Y₂O₃ (R3m) (2 GPa) was studied in optB88-vdW (remark: doubtful: it includes the strain energy of another functional's geometry), where its enthalpy relative to the R-3c structure equals 98.22 meV/atom.